Calculated properties

* GaZn2AgO4 in #121: DFT-HSE06 calculated smallest direct gap 1.903 eV
* 3R-silver gallate: GW (G0W0 from PBEsol) calculated smallest direct gap 3.100 eV [lab value: AgGaO2 (β, Pna21): band gap 2.1 eV]